crystal & symmetry & system & functional & result & measured \\
\hline
ordered AlP$_{0.5}$As$_{0.5}$ & Pmn2$_{1}$ & -1.2% strain applied along the [010] axis & GW (G0W0 from HSE06) & calculated E$_{g}$ (direct) 2.437 eV & - \\
K$_{2}$SI$_{3}$Br$_{3}$ & Fmm2 & biaxially strained by +0.8% in the (001) plane & HSE06 hybrid DFT & calculated E$_{g}$ (direct) 1.865 eV & - \\
C$_{10}$H$_{2}$F$_{4}$O$_{2}$S & P$\bar{1}$ & P = 1 GPa & DD-RSH-CAM & calculated E$_{g}$ (direct) 6.194 eV & - \\
ScCN$_{2}$F & Cmcm & - & M05-2X & calculated E$_{g}$ (direct) 6.049 eV & - \\
TlNa$_{2}$PSe$_{4}$ & I$\bar{4}$2m & lattice parameters set to Na$_{2}$TlPS$_{4}$ values & DSH & calculated E$_{g}$ (direct) 3.066 eV & - \\
Cu$_{2}$SiSe$_{3}$ & Cc & - & LC-ωPBE & calculated E$_{g}$ (direct) 6.210 eV; median ħω of optical transitions 10.67 eV & - \\
SnHf$_{2}$S$_{5}$Se & P3m1 & biaxially strained by -1.5% in the (0001) plane & HSE06+D3 & calculated E$_{g}$ (direct) 2.154 eV; directionally averaged hole effective mass (harmonic mean) 0.308 mₑ; total energy per atom referenced to zero strain 5.801 meV atom⁻¹; ⟨σ$_{∥}$⟩ (tension positive) -2.603 GPa & - \\
C$_{12}$H$_{12}$N$_{2}$Te$_{2}$ & P$\bar{1}$ & +1.5% strain applied along the [001] axis & rVV10 & calculated E$_{g}$ (direct) 1.111 eV & - \\
SiTe & C2 & +1% strain applied along the [100] axis & HSE06+D3 & calculated E$_{g}$ (direct) 1.122 eV; total energy per atom referenced to zero strain 0.678 meV atom⁻¹; uniaxial tensile stress (negative in compression) 0.258 GPa & - \\
ordered Si$_{0.5}$Sn$_{0.5}$ & I$\bar{4}$ & - & DFT-LDA & calculated E$_{g}$ (direct) 0.667 eV & - \\
AgBC$_{4}$N$_{4}$ & P$\bar{4}$3m & -0.8% strain applied along the [001] axis & HSE06 hybrid DFT & calculated E$_{g}$ (direct) 6.153 eV; total energy per atom referenced to zero strain 0.032 meV atom⁻¹; uniaxial tensile stress (negative in compression) -0.049 GPa & - \\
C2H6Cd & P21/c & - & r2SCAN+D3(BJ) & calculated E$_{g}$ (direct) 4.212 eV & - \\
ordered Mg$_{0.125}$Zn$_{0.875}$O & Cm & biaxially strained by -1.6% in the (100) plane & HSE06@PBE & calculated E$_{g}$ (direct) 2.846 eV & - \\
Al2GeSe & I-42d & -2.4% biaxial strain in the (001) plane, other dimensions held & HSE06 hybrid DFT & calculated E$_{g}$ (direct) 1.994 eV; directionally averaged hole effective mass (harmonic mean) 0.459 mₑ; total energy per atom referenced to zero strain 13.18 meV atom⁻¹; ⟨σ$_{∥}$⟩ (tension positive) -3.738 GPa & - \\
Sr12Si3GeO4 & Pm & - & HSE06 hybrid DFT & calculated E$_{g}$ (direct) 0.844 eV & - \\
rutile TiO2 & P42/mnm & - & GW (G0W0 from PBEsol) & calculated E$_{g}$ (direct) 3.348 eV & smallest direct gap = 3.2 eV (rutile) \\